Computed values

formula  system  functional  remark  result
clean copper (100) surface  MoCl5 adsorbed on a full inhibitor layer of aniline (bound by aniline → C6H6N* + ½ H2; 3.9 per nm²), less one molecule per cell,, surface cell area 1.01 nm²  transition-state theory on rev-vdW-DF2//r2SCAN+rVV10  not checked against measurements; the inhibitors move aside, over an unknown barrier; with estimated vibrations  Arrhenius activation energy of molecular desorption (400 °C) 2.86 eV; log10 of the rate constant of molecular desorption in s⁻¹ (250 °C) -10.0; log10 of the rate constant of molecular desorption in s⁻¹ (400 °C) -3.8; log10 of the rate constant of molecular desorption in s⁻¹ (550 °C) 0.1
clean ruthenium (0001) surface  tetrakis(ethylmethylamido)hafnium adsorbed on a full inhibitor layer of pyridine (bound by pyridine → pyridine*; 2.5 per nm²), surface cell area 1.57 nm²  transition-state theory on r2SCAN+rVV10  not checked against measurements; with estimated vibrations  Arrhenius activation energy of molecular desorption (250 °C) 0.95 eV; log10 of the prefactor of molecular desorption in s⁻¹ (250 °C) 20.4; log10 of the rate constant of molecular desorption in s⁻¹ (150 °C) 9.1; log10 of the rate constant of molecular desorption in s⁻¹ (250 °C) 11.3; log10 of the rate constant of molecular desorption in s⁻¹ (350 °C) 12.8
a-Al₂O₃ (7.2 OH/nm²)  bis(2,4-dimethylpentadienyl)ruthenium adsorbed, surface cell area 2.22 nm²  transition-state theory on optB88-vdW//r2SCAN+rVV10  not checked against measurements; one patch of a glass that a learned potential made; the slab has a lower form  Arrhenius activation energy of molecular desorption (250 °C) 1.19 eV; log10 of the rate constant of molecular desorption in s⁻¹ (150 °C) 3.6; log10 of the rate constant of molecular desorption in s⁻¹ (250 °C) 6.4; log10 of the rate constant of molecular desorption in s⁻¹ (350 °C) 8.2; log10 of the rate constant of molecular desorption in s⁻¹ (450 °C) 9.5
clean TiN (100) facet  MoCl5 adsorbed on a full inhibitor layer of p-toluidine (bound by toluidine → C7H8N* + ½ H2; 5.6 per nm²), surface cell area 1.78 nm²  transition-state theory on r2SCAN+rVV10  not checked against measurements; the adsorbed precursor is ionized, so this holds only at about one per cell; with estimated vibrations  Arrhenius activation energy of molecular desorption (400 °C) 1.20 eV; log10 of the prefactor of molecular desorption in s⁻¹ (400 °C) 16.8; log10 of the rate constant of molecular desorption in s⁻¹ (250 °C) 5.3; log10 of the rate constant of molecular desorption in s⁻¹ (400 °C) 7.9; log10 of the rate constant of molecular desorption in s⁻¹ (550 °C) 9.5
a-HfO₂ (6.7 OH/nm²)  HfCl4 adsorbed on a full inhibitor layer of dichlorodimethylsilane (bound by SiMe2Cl2 + H* → SiC2H6Cl* + HCl; 3.3 per nm²), less one molecule per cell,, surface cell area 1.19 nm²  transition-state theory on ωB97M-V//r2SCAN+rVV10  not checked against measurements; one patch of a glass that a learned potential made; with estimated vibrations  Arrhenius activation energy of molecular desorption (250 °C) 1.37 eV; log10 of the rate constant of molecular desorption in s⁻¹ (150 °C) 1.5; log10 of the rate constant of molecular desorption in s⁻¹ (250 °C) 4.6; log10 of the rate constant of molecular desorption in s⁻¹ (350 °C) 6.8
amorphous SiO2 with 4.1 OH per nm²  Mo(CO)6 adsorbed on a full inhibitor layer of (dimethylamino)dimethyl(octyl)silane (bound by SiMe2(nOct)(NMe2) + H* → SiC10H23* + C2H7N; 2.8 per nm²), less one molecule per cell,, 1.45 nm² cell  transition-state theory on r2SCAN+rVV10  not checked against measurements; a better pose may have been missed; one patch of a glass that a learned potential made; the reference layer relaxed to a lower form; the slab has a lower form; with estimated vibrations  Arrhenius activation energy of molecular desorption (250 °C) 0.41 eV; log10 of the prefactor of molecular desorption in s⁻¹ (250 °C) 16.4; log10 of the rate constant of molecular desorption in s⁻¹ (150 °C) 11.6; log10 of the rate constant of molecular desorption in s⁻¹ (250 °C) 12.5
bare Mo(110)  H2 adsorbed on a full inhibitor layer of benzenethiol (bound by PhSH → C6H5S* + ½ H2; 2.0 per nm²), 1.54 nm² cell  transition-state theory on r2SCAN+rVV10  this method missed its lab check on layers' densities and losses; includes a rearrangement of the surface  Arrhenius activation energy of molecular desorption (250 °C) 0.22 eV; log10 of the prefactor of molecular desorption in s⁻¹ (250 °C) 15.0; log10 of the rate constant of molecular desorption in s⁻¹ (150 °C) 12.4; log10 of the rate constant of molecular desorption in s⁻¹ (250 °C) 12.9
clean tungsten (110) surface  tetrakis(dimethylamido)hafnium adsorbed on a full inhibitor layer of 1-hexene (bound by BuCHCH2 → C6H11* + ½ H2; 3.4 per nm²), less one molecule per cell,, surface cell area 1.48 nm²  transition-state theory on rev-vdW-DF2//r2SCAN+rVV10  not checked against measurements; with estimated vibrations  Arrhenius activation energy of molecular desorption (250 °C) 0.68 eV; log10 of the rate constant of molecular desorption in s⁻¹ (150 °C) 11.0; log10 of the rate constant of molecular desorption in s⁻¹ (250 °C) 12.6
a-Si₃N₄ with 4.3 NH₂/nm² and 4.3 NH/nm²  H2O adsorbed on a full inhibitor layer of butanoic acid (bound by nPrCOOH + NH2* → C4H7O2* + NH3; 4.3 per nm²), surface cell area 1.16 nm²  transition-state theory on ωB97M-V//r2SCAN+rVV10  r2SCAN+rVV10 missed its lab check on layers' densities and losses; one patch of a glass that a learned potential made; the slab has a lower form  Arrhenius activation energy of molecular desorption (250 °C) 0.51 eV; log10 of the rate constant of molecular desorption in s⁻¹ (150 °C) 9.8; log10 of the rate constant of molecular desorption in s⁻¹ (250 °C) 11.0; log10 of the rate constant of molecular desorption in s⁻¹ (350 °C) 11.7; log10 of the rate constant of molecular desorption in s⁻¹ (450 °C) 12.3